{"compound": "GaAs", "space_group": "P63mc", "system": "IDB*-type inversion domain boundary on the (10-10) plane", "method": "DFT-r2SCAN", "dilatation normal to the fault plane [angstrom]": 0.077}
{"compound": "ZnTe", "space_group": "F-43m", "system": "(110) antiphase boundary, after in-plane rigid-body translation from the ideal structure, hole concentration 10×10²⁰ cm⁻³", "method": "DFT-r2SCAN", "dilatation normal to the fault plane [angstrom]": 0.062}
{"compound": "body-centered cubic W0.75Ta0.25 random alloy midway through 1/2[1-11] slip on the (110) plane", "system": "before any segregation", "method": "DFT-r2SCAN", "remark": "rough", "dilatation normal to the fault [angstrom]": 0.19}
{"compound": "BAs", "space_group": "F-43m", "system": "intrinsic stacking fault (ISF) on (111)", "method": "DFT-r2SCAN", "dilatation normal to the fault plane [angstrom]": 0.046, "−eΔφ across the fault, going toward the cation face (φ = electrostatic potential) [eV]": -0.059}
{"compound": "intrinsic stacking fault parallel to (111) in randomly alloyed cubic (zinc-blende) Cd0.75Zn0.25Te", "system": "before any segregation", "method": "DFT-r2SCAN", "dilatation normal to the fault [angstrom]": 0.02}
{"compound": "Zr", "space_group": "P63/mmc", "system": "I1 stacking fault on (0001), under 2% tensile biaxial strain in the plane", "method": "DFT-r2SCAN", "remark": "rough", "dilatation normal to the fault plane [angstrom]": 0.04}
{"compound": "intrinsic stacking fault parallel to (111) in randomly alloyed cubic (zinc-blende) Ga0.25In0.75As", "system": "before any segregation", "method": "DFT-r2SCAN", "dilatation normal to the fault [angstrom]": 0.023}
{"compound": "AlN", "space_group": "P63mc", "system": "I2 stacking fault on (0001), under 3% tensile strain along the plane's normal, counting the work against that constant stress", "method": "DFT-r2SCAN", "dilatation normal to the fault plane [angstrom]": 0.045, "−eΔφ across the fault, going toward the cation face (φ = electrostatic potential) [eV]": -0.415}
{"compound": "SiC", "space_group": "P63mc", "system": "I3 stacking fault, also called T2, on the (0001) plane", "method": "DFT-r2SCAN", "dilatation normal to the fault plane [angstrom]": -0.018, "−eΔφ across the fault, going toward the cation face (φ = electrostatic potential) [eV]": -0.253}
{"compound": "ZnO", "space_group": "P63mc", "system": "I1 stacking fault on (0001), under 2% tensile biaxial strain in the plane", "method": "DFT-r2SCAN", "dilatation normal to the fault plane [angstrom]": 0.025, "−eΔφ across the fault, going toward the cation face (φ = electrostatic potential) [eV]": -0.137}
{"compound": "AlAs", "space_group": "F-43m", "system": "antiphase boundary on (110), after sliding sideways from the ideal structure, with 10×10²⁰ free electrons per cm³", "method": "DFT-r2SCAN", "dilatation normal to the fault plane [angstrom]": 0.161}
{"compound": "Au", "space_group": "Fm-3m", "system": "(111) coherent twin boundary, 2% biaxial compressive strain in the plane", "method": "DFT-r2SCAN", "remark": "rough", "dilatation normal to the fault plane [angstrom]": 0.01}
{"compound": "Si", "space_group": "Fd-3m", "system": "(111) coherent twin boundary, ε_zz = −3% (z ∥ plane normal), enthalpy at the corresponding fixed σ_zz", "method": "DFT-r2SCAN", "dilatation normal to the fault plane [angstrom]": 0.024}
{"compound": "Ti", "space_group": "P63/mmc", "system": "I1-type BSF on (0001), ε_zz = −3% (z ∥ plane normal), enthalpy at the corresponding fixed σ_zz", "method": "DFT-r2SCAN", "remark": "rough", "dilatation normal to the fault plane [angstrom]": 0.05}
{"compound": "Mg", "space_group": "P63/mmc", "system": "(10-12) coherent twin boundary", "method": "DFT-r2SCAN", "remark": "rough", "dilatation normal to the fault plane [angstrom]": 0.03}
{"compound": "Ag", "space_group": "Fm-3m", "system": "coherent twin boundary on (111)", "method": "DFT-r2SCAN", "remark": "rough", "dilatation normal to the fault plane [angstrom]": 0.01}